Computed values

With DFT (LDA), we obtain for a substitutional Mg impurity at the In site in ordered In0.25Ga0.25Al0.5N (P-42c) (1 out of 4) (remark: doubtful: the moment doesn't fit the electron count, so bands are partly filled on this k-mesh) a net μ_spin per cell of 0.873 μB and a highest spin moment of any atom of 0.190 μB.
Calculations on substitutional Sc in fcc Co (1 out of 27) with GAM (remark: doubtful) yield a net μ_spin per cell of 45.06 μB.
Calculations on Ti substituting for Cu in chalcopyrite CuAlSe2 (I-42d) (1 in 10) with DFT-r2SCAN (remark: doubtful: the moment doesn't fit the electron count, so bands are partly filled on this k-mesh) yield a net μ_spin per cell of 2.695 μB and a highest spin moment of any atom of 1.727 μB.
With PBEsol+SOC, we obtain for a substitutional Cu impurity at the Ni site in wolframite-type NiMoO4 (P2/c) (1 out of 4) (remark: not the ground state; doubtful: the moment doesn't fit the electron count, so bands are partly filled on this k-mesh) a net μ_spin per cell of 5.798 μB, a highest spin moment of any atom of 1.435 μB and a largest single-atom μ_orb (magnitude) of 0.142 μB.
With optPBE-vdW, we obtain for Ga substituting for Ge in CrRuFeGe (R3m) (1 in 8) (remark: doubtful) a net μ_spin per cell of 0.055 μB and a highest spin moment of any atom of 1.967 μB.
With AM05, we obtain for a substitutional Ga impurity at the Sn site in hafnium tin oxide HfSnO4 (P-421m) (1 out of 4) (remark: doubtful) a net μ_spin per cell of 0.001 μB and a highest spin moment of any atom of 0.000 μB.
Calculations on Ge substituting for O in GdVO4 (I41/amd) (1 in 24) with DFT-PBEsol yield a net μ_spin per cell of 44 μB and a highest spin moment of any atom of 6.883 μB.
With r2SCAN+D3(BJ), we obtain for a substitutional Si impurity at the Ga site (site 3 of 8) in ordered GaSe0.625S0.375 (P3m1) (dopant: Si, 12.5%) (remark: doubtful) a net μ_spin per cell of 0.470 μB and a highest spin moment of any atom of 0.075 μB.
Calculations on a substitutional Bi impurity at the Pb site (site 2 of 2) in lead tin selenide Pb3SnSe4 (Cmmm) (dopant: Bi, 16.7%) with optPBE-vdW (remark: doubtful) yield a net μ_spin per cell of 0.113 μB and a highest spin moment of any atom of 0.029 μB.
With MS2, we obtain for a substitutional O impurity at the N site (site 1 of 3) in barium strontium molybdenum nitride BaSr2MoN4 (Pmn21) (1 out of 16) a net μ_spin per cell of 1 μB and a highest spin moment of any atom of 0.402 μB.
Calculations on a substitutional Ge impurity at the P site in BaHfP2O8 (C2/m) (1 out of 6) with DFT-r2SCAN yield a net μ_spin per cell of 1 μB and a highest spin moment of any atom of 0.755 μB.
Calculations on Si substituting for Ni in Ni3In (P63/mmc) (1 in 18) with DFT-PBEsol (remark: doubtful) yield a net μ_spin per cell of 0.000 μB.
With DFT-PBEsol, we obtain for a substitutional Ni impurity at the Co site in chromium cobalt gallium oxide Cr2CoGaO6 (R3) (dopant: Ni, 14.3%) a net μ_spin per cell of 43 μB and a highest spin moment of any atom of 2.453 μB.
Calculations on Pb substituting for In in InGaSe2 (Pmma) (1 in 8) with rVV10 (remark: doubtful) yield a net μ_spin per cell of 0.333 μB and a highest spin moment of any atom of 0.040 μB.
Calculations on a neutral vacant As site (site 6 of 7) in gallium aluminum arsenide Ga3Al4As7 (Cm) (simulation box of 28 atoms) with DFT-r2SCAN (remark: doubtful: the moment doesn't fit the electron count, so bands are partly filled on this k-mesh) yield a net μ_spin per cell of 0.554 μB and a highest spin moment of any atom of 0.090 μB.
Calculations on a neutral Cl interstitial in rubidium copper chloride RbCuCl3 (C2/c) (simulation box of 40 atoms) with DFT-r2SCAN (remark: doubtful) yield a net μ_spin per cell of 7 μB and a highest spin moment of any atom of 0.579 μB.
Calculations on a neutral vacant Cd site (site 4 of 4) in ordered Mg0.125Cd0.5Hg0.375S (P3m1) (simulation box of 48 atoms) with DFT-PBEsol (remark: doubtful: the moment doesn't fit the electron count, so bands are partly filled on this k-mesh) yield a net μ_spin per cell of 0.928 μB and a highest spin moment of any atom of 0.156 μB.
Calculations on a substitutional H impurity at the O site (next to 1 Ni) in barium nickel oxide Ba3NiO4 (R-3c) (1 out of 16) with DFT-PBEsol yield a net μ_spin per cell of 7 μB and a highest spin moment of any atom of 1.229 μB.
With DFT-r2SCAN, we obtain for a neutral O vacancy (next to 2 Ta) in K4Ta3NbO12 (Im-3m) (40-atom cell) (remark: doubtful: the moment doesn't fit the electron count, so bands are partly filled on this k-mesh) a net μ_spin per cell of 1.292 μB and a highest spin moment of any atom of 0.083 μB.
With DFT-r2SCAN, we obtain for a neutral Co-on-Ge antisite defect in titanium manganese cobalt germanide TiMnCoGe (F-43m) (simulation box of 32 atoms) (remark: doubtful) a net μ_spin per cell of 5 μB and a highest spin moment of any atom of 2.144 μB.
Calculations on a substitutional Rh impurity at the Sn site in strontium tin oxide SrSnO3 (Imma) (dopant: Rh, 25%) with mBJ yield a net μ_spin per cell of 1 μB and a highest spin moment of any atom of 0.756 μB.
With optB86b-vdW+U, we obtain for a neutral Cu interstitial in Na2LiIrCl6 (R3) (40-atom cell) (remark: doubtful) a net μ_spin per cell of 0.001 μB and a highest spin moment of any atom of 0.000 μB.
With r2SCAN+rVV10, we obtain for a substitutional Pb impurity at the In site (next to 1 P and 3 S) in In5P3S3 (Pm) (1 out of 15) a net μ_spin per cell of 0.900 μB and a highest spin moment of any atom of 0.175 μB.
Calculations on Ir substituting for Cu in delafossite CuAlO2 (R-3m) (1 in 16) with DFT-r2SCAN yield a net μ_spin per cell of 2 μB.
With DFT (LDA), we obtain for a neutral Cl vacancy in FrKCl2 (R-3m) (28-atom cell) (remark: doubtful) a net μ_spin per cell of 0.003 μB and a highest spin moment of any atom of 0.000 μB.
Calculations on a neutral vacant K site in potassium silver cobalt hydride K2AgCoH6 (P-3m1) (simulation box of 30 atoms) with AM05 yield a net μ_spin per cell of 1 μB and a highest spin moment of any atom of 0.258 μB.
With DFT-PBEsol, we obtain for a substitutional Sb impurity at the Sn site in zinc aluminum tin oxide ZnAl2SnO6 (R3) (1 out of 4) a net μ_spin per cell of 0.926 μB and a highest spin moment of any atom of 0.164 μB.
With TASK, we obtain for a neutral Hg-on-In antisite defect in rubidium mercury indium telluride RbHg2InTe4 (I222) (simulation box of 32 atoms) (remark: doubtful) a net μ_spin per cell of 1 μB.
Calculations on a substitutional Bi impurity at the Pb site in magnesium lead fluoride MgPbF6 (R-3) (1 out of 4) with r2SCAN+rVV10 yield a net μ_spin per cell of 1 μB and a highest spin moment of any atom of 0.194 μB.
Calculations on a neutral Na vacancy (site 2 of 2) in Na2MnSnSe4 (I-4) (32-atom cell) with DFT-PBEsol (remark: doubtful) yield a net μ_spin per cell of 0.130 μB and a highest spin moment of any atom of 3.968 μB.
Calculations on a neutral Ca vacancy (10-fold site) in Ca4Bi2O (I4/mmm) (35-atom cell) with r2SCAN+D3(BJ)-ATM (remark: doubtful: the moment doesn't fit the electron count, so bands are partly filled on this k-mesh) yield a net μ_spin per cell of 0.506 μB and a highest spin moment of any atom of 0.052 μB.
Calculations on a substitutional Re impurity at the Sb site (5-fold site) in stibnite Sb2S3 (Pnma) (1 out of 16) with DFT-r2SCAN yield a net μ_spin per cell of 2 μB and a highest spin moment of any atom of 1.127 μB.